DFT results

Q: What does PBEsol on HSE06 geometries give for Al-site Pd (PdAl) in AlN (charge -1, spin 1, about Cs symmetry, nucleus: Al with 4 N at 1.89 to 1.91 Å, 4.94 Å from the atom with the most spin) (remark: the isotropic part lacks core polarization)?
A: The isotropic hyperfine parameter a for ²⁷Al is 6.87 MHz and the axial part b of the aluminum-27 hyperfine interaction (A∥ = A$_{iso}$ + 2b) is 0.78 MHz.

Task: estimate the HSE06 hybrid DFT result for Al-site Cr (CrAl) in sapphire (Al$_2$O$_3$) (charge -2, spin 5/2, about C3 symmetry, nucleus: Al with 6 O at 1.80 to 2.10 Å, 2.87 Å from the atom with the most spin, mean of 3 alike) (remark: the isotropic part lacks core polarization).
Answer: isotropic hyperfine parameter a for ²⁷Al 0.33 MHz and axial part b of the aluminum-27 hyperfine interaction (A∥ = A$_{iso}$ + 2b) 0.78 MHz